First-principles data

When Th2CP [R-3m, rhombohedral] is calculated with DFT-r2SCAN, the r2SCAN electron-phonon resistivity at 300 K in the lowest-resistivity direction is 46.71 μΩ-cm, the resistivity ratio of the least conductive to the most conductive direction at the r2SCAN level is 1.02, the ρph(77 K) from Ziman's formula with r2SCAN is 5.88 μΩ-cm, the temperature coefficient of the phonon-limited resistivity at 300 K in r2SCAN is 0.388 % per K, the Drude mean free time of electrons at 300 K from the r2SCAN functional is 6.6 fs and the r2SCAN plasma frequency is 3.97 eV. We ran DFT-r2SCAN on KBa4Zn2Al3Sb [P-6m2, hexagonal] and found that its r2SCAN electron-phonon resistivity at 300 K in the lowest-resistivity direction is 26.82 μΩ-cm, its resistivity ratio of the least conductive to the most conductive direction at the r2SCAN level is 9.62, its ρph(77 K) from Ziman's formula with r2SCAN is 7.44 μΩ-cm, its temperature coefficient of the phonon-limited resistivity at 300 K in r2SCAN is 0.354 % per K, its Drude mean free time of electrons at 300 K from the r2SCAN functional is 24.5 fs and its r2SCAN plasma frequency is 2.28 eV. We ran DFT-r2SCAN on B2 LuAu [Pm-3m, cubic] and found that its r2SCAN electron-phonon resistivity at 300 K in the lowest-resistivity direction is 18.18 μΩ-cm. We ran DFT-r2SCAN on BaCd [Pm-3m, cubic] and found that its r2SCAN electron-phonon resistivity at 300 K in the lowest-resistivity direction is 26.56 μΩ-cm, its resistivity ratio of the least conductive to the most conductive direction at the r2SCAN level is 1, its ρph(77 K) from Ziman's formula with r2SCAN is 6.20 μΩ-cm, its temperature coefficient of the phonon-limited resistivity at 300 K in r2SCAN is 0.338 % per K, its Drude mean free time of electrons at 300 K from the r2SCAN functional is 8.7 fs and its r2SCAN plasma frequency is 4.60 eV. We ran DFT-r2SCAN on LiNi2Si [Fm-3m, cubic] and found that its r2SCAN electron-phonon resistivity at 300 K in the lowest-resistivity direction is 6.36 μΩ-cm, its resistivity ratio of the least conductive to the most conductive direction at the r2SCAN level is 1, its ρph(77 K) from Ziman's formula with r2SCAN is 0.81 μΩ-cm, its temperature coefficient of the phonon-limited resistivity at 300 K in r2SCAN is 0.38 % per K, its Drude mean free time of electrons at 300 K from the r2SCAN functional is 15.8 fs and its r2SCAN plasma frequency is 6.98 eV. We ran DFT-r2SCAN on Sc4N3S [R-3m, rhombohedral] and found that its r2SCAN electron-phonon resistivity at 300 K in the lowest-resistivity direction is 13.58 μΩ-cm, its resistivity ratio of the least conductive to the most conductive direction at the r2SCAN level is 8.8, its ρph(77 K) from Ziman's formula with r2SCAN is 0.69 μΩ-cm, its temperature coefficient of the phonon-limited resistivity at 300 K is 0.50 % per K, its Drude mean free time of electrons at 300 K from the r2SCAN functional is 22.4 fs and its r2SCAN plasma frequency is 3.37 eV. We ran DFT-r2SCAN on half-Heusler CuCdSb and found that its r2SCAN electron-phonon resistivity at 300 K in the lowest-resistivity direction is 15.48 μΩ-cm, its resistivity ratio of the least conductive to the most conductive direction at the r2SCAN level is 1, its ρph(77 K) from Ziman's formula with r2SCAN is 3.13 μΩ-cm, its temperature coefficient of the phonon-limited resistivity at 300 K in r2SCAN is 0.346 % per K, its Drude mean free time of electrons at 300 K from the r2SCAN functional is 12.8 fs and its r2SCAN plasma frequency is 4.97 eV. When CuCo2S4 [Fd-3m, cubic] is calculated with DFT-r2SCAN, the r2SCAN electron-phonon resistivity at 300 K in the lowest-resistivity direction is 93.23 μΩ-cm.